Calculated properties

Nb1 Se2 Te2 Zr1 (space group C2/m) / r2SCAN+D3(BJ) / minimum optical phonon frequency ω_min at the Γ point (imaginary modes negative): 78.46 cm-1
Ga1 Ni4 Pt4 (space group I4/mmm) / PBEsol / minimum optical phonon frequency ω_min at the Γ point (imaginary modes negative): 99.88 cm-1
V4C2AsSe (space group P-6m2) / MACE-MPA-0 (machine-learned potential) / minimum optical phonon frequency ω_min at the Γ point (imaginary modes negative): 97.31 cm-1
lead bromochloride (PbBrCl) (space group Cmmm), constrained to the CaBrCl lattice / PBEsol / minimum optical phonon frequency ω_min at the Γ point (imaginary modes negative): -63.05 cm-1